Computed values

Within r²SCAN-D4//ωB97X-D3(BJ), electron-attachment-induced OH loss from gas-phase SiH(OH)3 giving SiH(OH)2⁻ (remark: not checked against measurements) is found to have a thermochemical reaction threshold ΔE(0 K) of 4.62 eV.

Pd on Ti's site at the top of the slip by 1/2[1-10] on (110) in TiN in Fm-3m was studied in RPBE on r²SCAN geometries (remark: not checked against measurements; a lower structure may be missing), where its segregation energy at the site closest to the fault plane (negative = bound) equals -1.510 eV and its segregation energy at the lowest-energy site near the fault (negative = bound) equals -1.574 eV.